## BaCoSi$_2$ (Pmmn, no. 59)
GGA-PBEsol results
lowest optical phonon at the zone centre (negative if imaginary): 79.03 cm⁻¹

## NiS$_8$Zr$_4$ (C2/m, no. 12)
r²SCAN results
lowest optical phonon at the zone centre (negative if imaginary): 28.92 cm⁻¹